Simulation summary

Compound; Case; Method; Remark; Zn 1s BE shift (initial state only) vs. mean Zn BE of the defect-free film [eV]; Initial-state zinc 1s core-electron binding energy minus that of the same atom without the defect [eV]
low-density amorphous InGaZnO4 (4.75 g/cm³); "Zn atom (bonded to 5 O; 3.52 Å from the defect) at interstitial H (charge -1; as H on metal; nearest metals Ga at 1.6 Å, Ga at 3.3 Å, Zn at 3.5 Å, Zn at 3.5 Å and Ga at 3.6 Å)"; r²SCAN; "not checked against measurements; a learned potential made the glass; usually not the lowest form at this charge; includes a lasting rearrangement of the glass; without the cell's charged background, about 0.2 eV higher per unit of positive charge; with the core hole its sign may differ"; 0.23; -0.06